Calculated properties

[DFT-PBEsol] PbSiAs2 [I-42d] (remark: doubtful: the cell is unstable against strain in DFT): single-crystal elastic constant C11 = 112.1 GPa, single-crystal elastic constant C12 = 61.94 GPa, single-crystal elastic constant C13 = 38.94 GPa, single-crystal elastic constant C33 = 41.91 GPa, single-crystal elastic constant C44 = 14.33 GPa
[DFT-r2SCAN] LaPtSb [F-43m]: mean atomic volume = 27 Å³ per atom
[PET-MAD-S 1.6 (machine-learned potential)] Ta2Ti2C3 [No. 160] (remark: doubtful: the cell is unstable against strain in DFT): bulk modulus K = 210 GPa
[PBEsol+SOC] VRh [Pm-3m], on the lattice of VCo: near-Fermi-level density of states (DOS, window half-width ≈ 0.2 eV) = 1.500 states/eV per atom, maximum atom-resolved spin moment = 0.955 μB, maximum absolute local orbital moment = 0.001 μB